Computed values

Sn₂Pd₂Sr in C2/m by r2SCAN => real dielectric function ε_1(633 nm) -5.2, ε_2 at 633 nm 14
Al₄Pd₆Sr in P6̄m2 by r2SCAN => V_zz(Sr) -3.30 ×10²¹ V/m², strontium electric field gradient (EFG) asymmetry parameter 0.00, unsigned quadrupole coupling constant (QCC) of Sr 24.4 MHz, highest pure quadrupole resonance frequency of strontium 4.06 MHz